First-principles data

SiH3SiHSiH3(a) → SiH3SiH(a) + SiH3(a) at the Si-terminated WSi2(112) surface, tetragonal polymorph by rev-vdW-DF2 (remark: not checked against measurements) → ΔE of reaction with adsorbates at infinite separation -0.53 eV
hydroxylated Al2O3(0001) facet (alpha phase, bridge-site OH at 15.3 per nm²), etch step *Al + *OH + HF(g) + NH3(g) → *Al-F + H2O(g) + NH3(g) (HF turning OH into H2O, with NH3 as the proton's relay), surface unit cell of 1.37 nm² by r²SCAN+rVV10 (remark: not checked against measurements; a surface atom is also pulled from its site) → reaction energy from the separated reactants to the separated products 1.69 eV, reaction energy before product desorption, relative to the separated reactants -0.06 eV
dissociation of adsorbed SiHCl3 into adsorbed SiCl3 and H on Mo(111) by r²SCAN+rVV10//rev-vdW-DF2 (remark: not checked against measurements) → ΔE of reaction with adsorbates at infinite separation -2.68 eV
Rh(111) whose terrace holds 1.0 Cl atoms per nm², etch step *RhCl + *Cl → RhCl2(g) (the Rh is an adatom, and takes Cl from the terrace), surface unit cell of 0.99 nm² by r²SCAN+rVV10 (remark: not checked against measurements; r2SCAN+rVV10's magnetism here may be an artefact) → surface reaction energy before product desorption -0.20 eV